Simulation summary

niobium carbide (NbC) (Fm-3m), solute Cd atoms, rich limits set by the pure elements or spontaneous vacancies, ignoring other compounds; optB86b-vdW on r2SCAN geometries (remark: the same calculation in r2SCAN missed its lab check; this route is in doubt); equilibrium activation energy Q for diffusion via Nb vacancies in the Nb-rich limit, measured from its lowest-energy site: 7.08 eV; Nb-rich equilibrium activation enthalpy of diffusion via V_C, with its most stable site as the zero of energy: 4.50 eV; C-rich equilibrium activation enthalpy of diffusion via V_Nb, with its most stable site as the zero of energy: 6.96 eV; equilibrium activation energy Q for diffusion via C vacancies in the C-rich limit, measured from its lowest-energy site: 4.88 eV